crystal	system	functional	remark	ΔETS relative to the clean surface (gas-phase reference for both) [eV]
reaction MoO2(acac)2* → MoO(acac)2* + O* on Mo(321) precovered with 5.4 CH3 per nm²	1.67 nm² cell, acac: acetylacetonate	RPBE//rev-vdW-DF2	the barrier may be far too high, as the path may not begin at the reactant's lowest pose; the layer rearranges into a higher form than its reference, and a lower one may exist; the search may have missed a lower arrangement of the layer; the clean surface was searched harder than the layer; it binds differently on the clean surface	3.87
reaction Ru(CH2CHCH2)2(cod)* → Ru(CH2CHCH2)(cod)* + CH2CHCH2* on Ru(0001) precovered with 10.1 H per nm²	1.59 nm² cell, cod: 1,5-cyclooctadiene	optB88-vdW//rev-vdW-DF2	the same calculation in rev-vdW-DF2 missed its lab check on clean surfaces' barriers; the search may have missed a lower arrangement of the layer; the clean surface's value is doubtful	0.40